First-principles data

PBEsol gives Ag3PSe4 (Pmn21) (+3% biaxial strain parallel to (001), zero out-of-plane strain) (remark: doubtful: the gap is so narrow that the bands may be inverted) an electron band mass of 0.12 m_e.
HSE06 predicts that RbTe (P-62m) (under 1 GPa) has an electron band mass of 0.22 m_e.
HSE12s gives SO2 (sulfur dioxide) (Aea2) (under 6 GPa) an electron band mass of 1.51 m_e.
PBEsol predicts that CdKRbTe (F-43m) has an electron band mass of 0.35 m_e.
SCAN+rVV10 predicts that C20H8S2 (P21/c) (under 1.5 GPa) (remark: doubtful: the result may have an error that comes from the set-up or the analysis) has an electron band mass of 7.21 m_e.
r²SCAN predicts that ZrTiO4 (P2/c) (-3% biaxial strain in the (010) plane) has an electron band mass of 2.17 m_e.
r²SCAN predicts that AlNi2Hf2As (I-42d) (ε_[001] = -1%, uniaxial) (remark: doubtful) has an electron band mass of 0.66 m_e.
PBEsol gives ilmenite-type LiNbO3 (R-3) (+1.5% uniaxial strain along [1-100]) (remark: doubtful) an electron band mass of 2.35 m_e.